Computed values

When RuCo2Ni (space group P4/mmm, #123) is calculated with optB88-vdW, the E_form is 0.14 eV atom⁻¹.